Computed values

According to HSE06 hybrid DFT, CdMnS<sub>2</sub> (space group Cm) (+0.5% biaxial strain in the (100) plane) has a maximum atom-resolved spin moment of 4.412 Bohr magnetons.

At the rVV10 level, C<sub>5</sub>H<sub>5</sub>ClIP (space group P2<sub>1</sub>/m) (remark: doubtful) shows a m<sub>h</sub>* (harmonic average over directions) of 2.050 m0.

According to r2SCAN meta-GGA, Ag2CuGeSe4 (space group I-4) (on the lattice of Ag2CuSnSe4) has an average nearest-neighbor distance of 2.491 angstrom and an average Ge-site bond length (4 nearest neighbors) of 2.427 angstrom.

At the GGA-PBEsol level, TaCoSi (space group F-43m) shows a lowest q = 0 optical phonon frequency ν<sub>opt</sub> (minus sign if imaginary) of 270.3 cm⁻¹.

According to PET-OMat-S (machine-learned potential), La<sub>4</sub>PtCu<sub>2</sub>Pd (space group Pmm2) has a lowest q = 0 optical phonon frequency ν<sub>opt</sub> (minus sign if imaginary) of 28.35 cm⁻¹.

At the GGA-PBEsol level, Sn<sub>2</sub>BiSbTe<sub>5</sub> (space group P1) shows an atomic volume of 33.1 Å3/atom.

At the r2SCAN meta-GGA level, Y<sub>3</sub>NbO<sub>7</sub> (space group Pnma) shows a compression modulus of 139 GPa.

At the r2SCAN meta-GGA level, IrPd<sub>2</sub>Ge<sub>4</sub> (space group P-1) shows a longest Ge bond length in the first coordination shell of 2.654 angstrom.

According to GGA-PBEsol, Ti<sub>2</sub>Co<sub>3</sub>Sn<sub>2</sub> (space group R3m) has a length of lattice vector a of 4.192 angstrom, a cell length c of 20.34 angstrom, a density of 8.204 g/cm³ and an average nearest-neighbor distance of 2.535 angstrom.

According to PET-OMat-S (machine-learned potential), CdMn3Se2Te2 (space group R3m) (at 2 GPa) (remark: not the ground state) has an atomic volume of 28.5 Å3/atom.

At the GGA-PBEsol level, Na<sub>3</sub>ClI<sub>2</sub> (space group Imm2) shows a ΔE<sub>f</sub> of -1.46 eV/atom.

According to BEEF-vdW, CsRbK<sub>4</sub>Cl<sub>6</sub> (space group C2/m) has an electron band mass of 0.46 m0.

According to HSE06 hybrid DFT, ordered Mg<sub>0.5</sub>Cd<sub>0.5</sub>S (space group P4/mmm) (at 3 GPa) has a calculated smallest valence-to-conduction band gap at the same k-point of 2.630 eV.

According to r2SCAN meta-GGA, Ti<sub>2</sub>MnIr<sub>2</sub>NiAl<sub>2</sub> (space group P-4m2) has an atomic volume of 13.4 Å3/atom.

According to LDA+U, Ca<sub>2</sub>ZrTiO<sub>6</sub> (space group P4/mmm) has an atomic volume of 12.4 Å3/atom.

According to r2SCAN+D3(BJ), ZrTe5 (space group Cmcm) (-3% biaxial strain in the (001) plane, other dimensions held) has an average nearest-neighbor distance of 2.872 angstrom, a smallest first-neighbour distance of tellurium of 2.772 angstrom and a longest Te bond length in the first coordination shell of 3.542 angstrom.

At the GGA-PBEsol level, Cu<sub>4</sub>CrTe<sub>3</sub>Se (space group Cm) shows a calculated band-gap energy of 0.00 eV.

According to GW (G0W0 from PBE), BaPbHf2O6 (space group Pmm2) has a calculated smallest valence-to-conduction band gap at the same k-point of 4.577 eV.

According to r2SCAN meta-GGA, GdSbO4 (space group P2/c) has an electron band mass of 0.42 m0.

At the PBE+U level, K<sub>2</sub>V<sub>6</sub>O<sub>13</sub> (space group C2/m) shows a maximum atom-resolved spin moment of 1.220 Bohr magnetons.

According to r2SCAN meta-GGA, Ga3B3As4P2 (space group P3m1) has a density of 4.813 g/cm³, an average nearest-neighbor distance of 2.158 angstrom, a length of lattice vector a of 3.638 angstrom, a cell length c of 18.16 angstrom and an average P-site bond length (first coordination sphere) of 2.151 angstrom.

At the SevenNet-0+D3(BJ) (machine-learned potential) level, ZrAs<sub>2</sub>O<sub>6</sub>F<sub>2</sub> (space group P-3m1) (-2.4% uniaxial strain along [0001]) shows an E<sub>strain</sub> of 0.513 meV atom⁻¹ and a σ<sub>uniaxial</sub> (tensile > 0) of -0.386 GPa.

According to WC, Mo<sub>2</sub>InGaO<sub>8</sub> (space group Imm2) (at 2.5 GPa) has a net magnetic moment μ of 0.15 Bohr magnetons per atom.

According to HSE06+D3, C<sub>6</sub>H<sub>16</sub>Al<sub>2</sub>Cl<sub>4</sub>N<sub>2</sub> (space group P-1) (-1% uniaxial strain along [010]) has an atomic volume of 11.4 Å3/atom.

According to evGW0@r2SCAN, CH<sub>4</sub>N<sub>2</sub>Se (space group P4/nmm) (at 2 GPa) has a calculated band-gap energy of 6.67 eV.

According to GGA-PBEsol, MnFe7 (space group Fm-3m) (remark: doubtful) has an elastic stiffness constant C<sub>44</sub> of 226.6 GPa, a maximum atom-resolved spin moment of 2.200 Bohr magnetons, a Voigt-Reuss-Hill Poisson ratio ν<sub>VRH</sub> of 0.251, a speed of sound (longitudinal, polycrystalline) of 6.808 km/s, a S-wave velocity of the polycrystalline material of 3.925 km/s and a Debye temperature derived from elastic moduli of 597.2 K.

According to GGA-PBEsol, Cd<sub>2</sub>Sn<sub>2</sub>S<sub>3</sub>Te (space group Cm) has an atomic volume of 23.5 Å3/atom.

According to PET-OMAD-S (machine-learned potential), chalcopyrite ZnSnP2 (space group I-42d) (+2% biaxial strain in the (110) plane) has an E<sub>strain</sub> of 7.717 meV atom⁻¹ and an average of the two in-plane principal stresses (tension taken as positive) of 2.726 GPa.

According to GGA-PBEsol, TiCo<sub>5</sub>Al<sub>4</sub> (space group P4/mmm) has a near-Fermi-level density of states (DOS, window half-width ≈ 0.2 eV) of 0.588 states/eV per atom, a spin polarization near the Fermi level of 8.79 % and a maximum atom-resolved spin moment of 0.184 Bohr magnetons.

At the HSEsol level, C<sub>6</sub>H<sub>12</sub>Se<sub>2</sub> (space group P-1) shows a calculated smallest valence-to-conduction band gap at the same k-point of 2.895 eV.

According to DFT-LDA, C<sub>2</sub>H<sub>7</sub>N<sub>3</sub>S<sub>2</sub> (space group P-1) (remark: doubtful) has a m<sub>h</sub>* (harmonic average over directions) of 3.517 m0.

According to rev-vdW-DF2, NbWS<sub>4</sub> (space group P2/m) has a n at 193 nm of 1.962, an absorption index k at 193 nm of 2.263 and a lowest q = 0 optical phonon frequency ν<sub>opt</sub> (minus sign if imaginary) of 78.03 cm⁻¹.